Simulation summary

We ran GGA-PBEsol on Pca21-phase Hf₀.₅Zr₀.₅O₂ with yttrium on 6.25% of its cation sites, 1.56% of its O sites vacant to compensate and a further 1.56% vacant without compensation (fully relaxed, one Hf₁₅Zr₁₅Y₂O₆₂ SQS, uniform shift-across (SA) switching path through Pbcm, O passing through the cation planes) (remark: the same calculation in r2SCAN+rVV10 missed its lab check; real films switch at far lower fields) and found that its theoretical intrinsic coercivity from the steepest slope of the polarization-reversal path, forward is 16.4 MV/cm and its theoretical intrinsic coercivity from the steepest slope of the polarization-reversal path, backward is 16.0 MV/cm.